* rhombohedral La₂YMg₉ [R-3m]: r²SCAN bulk modulus B 39 GPa
* CaLa2IrO6 [P21/c]: r²SCAN bulk modulus B 154 GPa
* C10H14CuN4O12 [P-1]: r2SCAN+rVV10 bulk modulus B 26 GPa
* triclinic C₉H₁₆B₉CoP₂ [P-1]: r2SCAN+rVV10 bulk modulus B 11 GPa
* orthorhombic Ca₃Mg₂Ga [Cmmm]: r²SCAN bulk modulus B 31 GPa
* tetragonal MgFeRh₄Ga₂ [P4/mmm]: r²SCAN bulk modulus B 195 GPa
* tetragonal Ca₂Pt₃AlSi₄ [P-4m2]: r²SCAN bulk modulus B 127 GPa
* rhombohedral Ba₂Pd₆GeB [R-3m]: r²SCAN bulk modulus B 98 GPa
* orthorhombic ScCu₆Al₆ [Immm]: r²SCAN bulk modulus B 129 GPa
* hexagonal HfTaNi₆ [P-6m2]: r²SCAN bulk modulus B 223 GPa
* trigonal Mg₃In₂S₆ [P3m1]: r2SCAN+rVV10 bulk modulus B 65 GPa
* tetragonal Mg₂ZrCo [P4mm]: r²SCAN bulk modulus B 63 GPa